Simulation summary

Q: What does hybrid DFT (HSE06) give for the oxygen self-interstitial paired with molybdenum replacing indium in c-diindium trioxide (charge 0, spin 1/2, on the In site with 6 O at a mean 2.19 Å, about C1 symmetry, nucleus: In with 6 O at 2.09 to 2.20 Å, 3.89 Å from the atom with the most spin) (remark: the isotropic part lacks core polarization)?
A: The isotropic ¹¹⁵In hyperfine coupling a is 67.2 MHz and the axial ¹¹⁵In hyperfine coupling b (A∥ = a + 2b) is 2.28 MHz.